{"formula": "Zn4S2SeTe", "sg": "Pmm2, No. 25", "case": "neutral Se_{S}, supercell size: 32 atoms, reference: pure elements", "xc": "DFT-PBEsol", "ΔEf [eV]": 0.22}
{"formula": "InAgAuCa", "sg": "F-43m, No. 216", "case": "neutral V_{Ca}, supercell size: 32 atoms, reference: pure elements", "xc": "DFT-PBEsol", "remark": "doubtful", "ΔEf [eV]": 0.86}
{"formula": "TlNa2SbI6", "sg": "R3, No. 146", "case": "neutral V_{I} (site 2 of 2), supercell size: 30 atoms, reference: pure elements", "xc": "optPBE-vdW", "remark": "doubtful: it includes the strain energy of another functional's geometry", "ΔEf [eV]": 2.21}
{"formula": "Sc8Se3S4", "sg": "C2/m, No. 12", "case": "neutral V_{Sc} (next to 3 S and 2 Se), supercell size: 30 atoms, reference: pure elements", "xc": "r2SCAN+SOC", "remark": "doubtful: it includes the strain energy of another functional's geometry", "ΔEf [eV]": 0.99}
{"formula": "InGa2B2Sb5", "sg": "Cm", "case": "neutral Cu interstitial, 30-atom cell, from the pure elements", "xc": "DFT-r2SCAN", "remark": "doubtful: it includes the strain energy of another functional's geometry", "ΔEf [eV]": 1.78}
{"formula": "NiFeCaSi2", "sg": "I-4m2, No. 119", "case": "neutral Si_{Fe}, supercell size: 45 atoms, reference: pure elements", "xc": "SCAN+rVV10", "remark": "doubtful: it includes the strain energy of another functional's geometry", "ΔEf [eV]": 0.44}
{"formula": "Sn2PdZr6", "sg": "P31m, No. 157", "case": "neutral Sn_{i}, supercell size: 27 atoms, reference: pure elements", "xc": "r2SCAN-L", "remark": "doubtful: it includes the strain energy of another functional's geometry", "ΔEf [eV]": 1.51}
{"formula": "MgCdZnO3", "sg": "P63mc", "case": "neutral O vacancy (next to 1 Mg and 3 Zn), 48-atom cell, from the pure elements", "xc": "r2SCAN+D3(BJ)", "ΔEf [eV]": 4.93}
{"formula": "Cu7SrO12", "sg": "Im-3, No. 204", "case": "neutral V_{Cu} (4-fold site), supercell size: 40 atoms, reference: pure elements", "xc": "DFT-r2SCAN", "ΔEf [eV]": 5.91}
{"formula": "ordered Ge0.2Si0.8O2", "sg": "F222, No. 22", "case": "neutral V_{Si}, supercell size: 30 atoms, reference: pure elements", "xc": "DFT (LDA)", "remark": "doubtful: it includes the strain energy of another functional's geometry", "ΔEf [eV]": 13.43}
{"formula": "W2NbVO10", "sg": "P4mm, No. 99", "case": "neutral vanadium-on-W antisite, supercell size: 28 atoms, reference: pure elements", "xc": "DFT-HSE06", "remark": "doubtful: it includes the strain energy of another functional's geometry", "ΔEf [eV]": -1.94}
{"formula": "Si6CGe5", "sg": "P1", "case": "neutral Ge vacancy (site 3 of 3), 36-atom cell, from the pure elements", "xc": "PET-MAD-S 1.6 (machine-learned potential)", "ΔEf [eV]": 2.41}
{"formula": "Hf4SiC2", "sg": "P2_1/m, No. 11", "case": "neutral V_{Hf} (3-fold site), supercell size: 28 atoms, reference: pure elements", "xc": "DFT-HSE06", "remark": "doubtful: it includes the strain energy of another functional's geometry", "ΔEf [eV]": 5.14}
{"formula": "In4CuAg", "sg": "Cccm, No. 66", "case": "neutral V_{In} (site 2 of 2), supercell size: 36 atoms, reference: pure elements", "xc": "SOGGA", "remark": "doubtful: it includes the strain energy of another functional's geometry", "ΔEf [eV]": 1.10}
{"formula": "Fe2MgP2O8", "sg": "P1, No. 1", "case": "neutral Mg_{i}, supercell size: 26 atoms, reference: pure elements", "xc": "DFT-r2SCAN", "remark": "doubtful: it includes the strain energy of another functional's geometry", "ΔEf [eV]": -1.00}
{"formula": "IrRu5Nb4", "sg": "P-1, No. 2", "case": "neutral Ir_{Nb} (12-fold site), supercell size: 30 atoms, reference: pure elements", "xc": "DFT-PBEsol", "ΔEf [eV]": 0.66}
{"formula": "MgAl2Se4", "sg": "I-4", "case": "neutral Al-on-Mg antisite, 56-atom cell, from the pure elements", "xc": "SevenNet-l3i5 (machine-learned potential)", "ΔEf [eV]": 0.88}
{"formula": "AgPt3Sc4", "sg": "R-3m, No. 166", "case": "neutral H_{i}, supercell size: 32 atoms, reference: pure elements", "xc": "optPBE-vdW", "remark": "doubtful: it includes the strain energy of another functional's geometry", "ΔEf [eV]": 0.22}
{"formula": "TiIrSi", "sg": "P31m", "case": "neutral Ti-on-Ir antisite, 27-atom cell, from the pure elements", "xc": "rev-vdW-DF2", "remark": "doubtful: it includes the strain energy of another functional's geometry", "ΔEf [eV]": 0.81}
{"formula": "SnPbMg2Se4", "sg": "Pmm2, No. 25", "case": "neutral V_{Se} (site 3 of 4), supercell size: 32 atoms, reference: pure elements", "xc": "DFT-r2SCAN", "ΔEf [eV]": 2.63}
{"formula": "melilite CoSr2Ge2O7", "case": "neutral V_{O} (next to 2 Ge), supercell size: 48 atoms, reference: pure elements", "xc": "DFT-HSE06", "ΔEf [eV]": 3.67}
{"formula": "V4GeSiN2", "sg": "P-6m2", "case": "neutral He interstitial, 32-atom cell, from the pure elements", "xc": "DFT-HSE06", "remark": "doubtful: it includes the strain energy of another functional's geometry", "ΔEf [eV]": 4.49}
{"formula": "CuSbSe", "sg": "Pnma, No. 62", "case": "neutral Sb_{Se}, supercell size: 24 atoms, reference: pure elements", "xc": "DFT-HSE06", "remark": "doubtful: it includes the strain energy of another functional's geometry", "ΔEf [eV]": 1.37}
{"formula": "AlNi8RhLa2", "sg": "Cmmm, No. 65", "case": "neutral V_{Ni} (next to 1 Al, 3 La, 7 Ni and 1 Rh), supercell size: 36 atoms, reference: pure elements", "xc": "DFT-r2SCAN", "ΔEf [eV]": 0.87}